Calculated properties

Y-Pt-Zn compound Y₅PtZn₄ [P4/mmm], (101)-oriented surface, film 3.5 angstroms in thickness | r2SCAN meta-GGA | mean distance to the nearest neighbour: 2.816 Å | distance between the film's outermost nuclei: 2.983 Å | shortest distance between two atoms: 2.680 Å
Ag-Cu-Al compound Ag₂CuAl₄ [Imm2], (010)-oriented surface, film 7.7 angstroms in thickness | r2SCAN meta-GGA (remark: doubtful: the cells may differ in a second way, such as a distortion that only some of them made, so their differences needn't come from the stated change) | mean distance to the nearest neighbour: 2.620 Å | distance between the film's outermost nuclei: 8.398 Å | shortest distance between two atoms: 2.501 Å
Ru-Fe-Ir compound Ru₄FeIr₄ [I4/mmm], (110)-oriented surface, film 11.3 angstroms in thickness | r2SCAN meta-GGA | mean distance to the nearest neighbour: 2.591 Å | distance between the film's outermost nuclei: 9.340 Å | shortest distance between two atoms: 2.571 Å
Mg2LaY2 [Cmcm], (001) surface, 5.5 Å film | r2SCAN meta-GGA | mean distance to the nearest neighbour: 3.276 Å | distance between the film's outermost nuclei: 3.442 Å | shortest distance between two atoms: 3.219 Å
Ag2In [Cmcm], (001) surface, 9.6 Å film | r2SCAN meta-GGA | mean distance to the nearest neighbour: 2.927 Å | distance between the film's outermost nuclei: 7.651 Å | shortest distance between two atoms: 2.910 Å
Cu2Sn3 [R-3c], (0001) surface, 10.5 Å film | r2SCAN meta-GGA | mean distance to the nearest neighbour: 2.545 Å | distance between the film's outermost nuclei: 9.588 Å | shortest distance between two atoms: 2.383 Å
SrSbO₂Cl [Cmcm], (100)-oriented surface, film 8.5 angstroms in thickness | HSE06 hybrid DFT | mean distance to the nearest neighbour: 2.327 Å | distance between the film's outermost nuclei: 8.291 Å | shortest distance between two atoms: 1.962 Å
silver telluride (Ag₃Te) [P6₃/mmc], (101̄1)-oriented surface, film 10.6 angstroms in thickness | r2SCAN meta-GGA | mean distance to the nearest neighbour: 2.808 Å | distance between the film's outermost nuclei: 8.918 Å | shortest distance between two atoms: 2.781 Å